Computed values

Task: estimate the r2SCAN+rVV10 result for C6H4CuN2O10 (space group C2/c, No. 15).
Answer: heat of formation -0.6 eV per atom

Q: What does r2SCAN shifted to the HSE06 gap give for ZnSc2S4 (space group Pnma, No. 62)?
A: The calculated absorption onset relative to the band gap is 0.39 eV, the photon energy hν at the 10 per micron onset of direct absorption is 3.35 eV, the optical absorption coefficient for vertical transitions at a wavelength of 589 nm is 0.00 per μm and the η_max of an ideal 0.5 μm thick solar cell (direct transitions only) is 4.5 %.

Task: estimate the DFT-r2SCAN result for VAl8 (space group I4/mmm, No. 139).
Answer: worst-axis resistivity scaling figure of merit ρ0 × λ 19.3 ×10⁻¹⁶ Ω m²

Q: What does r2SCAN+rVV10 give for Na2AgPuBr8 (space group P2/m, No. 10)?
A: The nearest-neighbour bond length d(Ag–Br) is 2.57 Å, the nearest-neighbour bond length d(Pu–Br) is 2.74 Å and the nearest-neighbour bond length d(Na–Br) is 2.86 Å.

Q: What does DFT-r2SCAN give for YCoP (space group I41md, No. 109)?
A: The main component Vzz of the EFG tensor at P is 1.64 ×10²¹ V/m² and the P quadrupolar asymmetry parameter ηQ is 0.33.

Task: estimate the DFT-r2SCAN result for Er5Pt3 (space group P63/mcm, No. 193).
Answer: mean atomic volume 23 Å³/atom

Q: What does DFT-r2SCAN give for Pd12AuIn3 (space group P4/mmm, No. 123)?
A: The In 5p orbital occupancy per atom is 1.9 and the In 5p-band center vs. EF (occupied states) is -3.66 eV.

Task: estimate the r2SCAN+rVV10 result for C3H3KO3 (space group P21/c, No. 14).
Answer: in-plane electron effective mass 2.8 m_e, electron DOS mass mde 4.9 m_e, effective conduction band density of states (300 K) 2.7e+20 cm^-3, energy difference between the first and second conduction bands 0.00 eV, mh 15 m_e and hole effective mass parallel to the layers 13 m_e

Task: estimate the DFT-r2SCAN result for Rh4InAs3 (space group Imm2, No. 44).
Answer: unscreened free-carrier plasma energy ħω_p 3.08 eV, minimum Drude plasma frequency over polarization directions 2.54 eV, lowest bulk plasmon energy 18.95 eV, solar energy absorption of an opaque layer 47 %, VLT (10 nm film) 24 % and hyperbolic spectral bandwidth Δ(ħω) 0.00 eV

Task: estimate the r2SCAN+rVV10 result for BiInCl6 (space group C2, No. 5).
Answer: mean atomic volume 29 Å³/atom

Task: estimate the DFT-r2SCAN result for Pu2Os3Si (space group R-3m, No. 166).
Answer: Pu 6d contribution to N(EF) in states per eV per Pu atom 0.37, Pu 5f contribution to N(EF) in states per eV per Pu atom 2.73, Os 5d contribution to N(EF) in states per eV per Os atom 0.77 and Si 3p contribution to N(EF) in states per eV per Si atom 0.15

Task: estimate the r2SCAN+rVV10 result for Sn3AsSe2 (space group C2/c, No. 15).
Answer: As 4p-band center vs. EF (occupied states) -3.18 eV, Se 4p orbital occupancy per atom 4.5 and Se 4p-band center vs. EF (occupied states) -3.41 eV